Simulation summary

r2SCAN+rVV10 gives LaCeBr₄ [P2/m] a minimum Ce–Br interatomic distance of 3.01 Å and a minimum La–Br interatomic distance of 3.03 Å.